First-principles data

With r2SCAN+rVV10, we obtain for As1 Ga1 O5 Si1 in R3 an energy of formation of -2.2 eV per atom.
Calculations on Ca2GaSnN3 in P21/c with DFT-r2SCAN yield a volume of 15 Å³ per atom.
Calculations on ferroelectric orthorhombic HfO<sub>2</sub> with DFT-r2SCAN yield a bulk modulus of 222 GPa. When HfO2 (PbCl2 type, Pnma) is measured, the bulk modulus is 340 GPa.
With r2SCAN+DMFT at 600 K, paramagnetic, we obtain for Na1 Ni4 O8 in C2/m a largest instantaneous local moment along one axis by DMFT of 1.30 μB and a paramagnet's largest lasting local moment along one axis by DMFT of 0.89 μB.
With DFT-r2SCAN, we obtain for Ge2 N2 O1 in Cc a net moment of 0.0 μB per atom.
Calculations on Ca2 Mn3 O8 in C2/m with r2SCAN+U yield a shear modulus of 65 GPa and a Young's modulus of 169 GPa.
With DFT-r2SCAN, we obtain for Zn2Fe6S11 in C2 a volume of 21 Å³ per atom.
With PBEsol+DMFT at 600 K with a fixed double counting, we obtain for C2 Mn5 V1 in P2<sub>1</sub>/m (double counting: fixed, bands: pbesol, kelvin: 600) a magnetic ions' share of the states at the poorer edge of the gap by DMFT, taken as 0 if there is no gap or a wide band sets it of 0.00 %.
Calculations on the (331) surface of Co2VSi in Fm-3m with DFT-r2SCAN yield a work function of 4.6 eV.
With DFT-PBEsol, we obtain for SrLa3Ni2N4 in Amm2 a net moment of 0.0 μB per atom.
With DFT-r2SCAN, we obtain for Ge5 Mn3 Zn2 in P3 an energy of formation of 0.0 eV per atom.
With r2SCAN+rVV10, we obtain for a (010) slab of Al1 Ga1 Se2 Te1 in Cc a surface energy of 0.4 J/m².